First-principles data

## rhombohedral AuGaSTe in R3m
AM05 results
D(E) averaged from about 0.2 eV below to about 0.2 eV above E_F: 0.135 states/eV per atom

## TiVC in P3m1
optB88-vdW results
remark: doubtful: it includes the strain energy of another functional's geometry
enthalpy of formation: -0.61 eV/atom

## tetragonal HfZrSi₂O₈ in I4̄m2, under 20 GPa
DFT-PBE results
mean atomic volume: 10.3 Å³/atom

## monoclinic Sn₂Si₄C₅Ge in Cm, [010], [100] shear strain component = +4.5%
rev-vdW-DF2 results
D(E) averaged from about 0.4 eV below to about 0.4 eV above E_F: 0.111 states/eV per atom
E_strain: 7.659 meV atom⁻¹
stress in shear: 3.897 GPa